First-principles data

A full inhibitor layer of imidazole (bound by imidazole → imidazole*) on amorphous SiO2 with 4.1 OH per nm² (1.45 nm² cell, 4.8 molecules per nm²) was studied in rev-vdW-DF2//r2SCAN+rVV10 (remark: r2SCAN+rVV10 missed its lab check on layers' densities and losses; one patch of a glass that a learned potential made; the slab has a lower form; this layer may not form), where its mean ΔE_rxn per molecule equals -0.94 eV and its energy change on re-adsorption of the most loosely bound inhibitor molecule equals -0.73 eV.